DFT results

[HISS] terbium dodecaboride(0 0 1) surface [Fm-3m], t_film = 7.4 Å (remark: doubtful: it includes the strain energy of another functional's geometry): specific surface energy = 3.44 J/m2
[r2SCAN] BaNiO2 [P3121]: net magnetic moment μ = 0.50 μ_B/atom
[HSE06] Nb2WMo8(0 0 1) surface [C2/m], t_film = 6.8 Å: calculated VBM–CBM gap = 0.00 eV
[r2SCAN] YAlGe [I4/mmm]: DOS within ~0.4 eV of EF = 0.391 states/eV per atom
[TM] CsRbTlBi, (010) film, about 9 Å thick (on the ordered crystal's own axes): E_vac − EF = 2.32 eV
[r2SCAN] ordered Cd0.75Hg0.25Se [Pmn21], Ga replacing Hg, 1/4 substitution: a-axis length = 8.680 angstrom, b lattice parameter = 7.512 angstrom, lattice parameter c = 7.105 angstrom, ⟨d⟩ from the doped site to its 4 NNs = 2.467 angstrom, volumetric strain based on volume per atom = -0.287 %
[PBEsol] CdZn2S2Se [Cm], neutral Cd vacancy (next to 3 S and 1 Se), simulation box of 36 atoms (remark: doubtful: the moment doesn't fit the electron count, so bands are partly filled on this k-mesh): total spin magnetic moment of the cell = 0.619 Bohr magnetons, largest local spin magnetic moment μ_spin = 0.080 Bohr magnetons
[LDA] SrRhGa(1 0 1) surface [P4/nmm], t_film = 11.2 Å (remark: doubtful: it includes the strain energy of another functional's geometry): specific surface energy = 1.22 J/m2